Calculated properties

[r2SCAN] Ca3(BO3)As [P63/mmc]: r2SCAN gap without the coupling = 2.85 eV
[r2SCAN] KCu3S2 [C2/m]: mean electron effective mass = 0.32 electron masses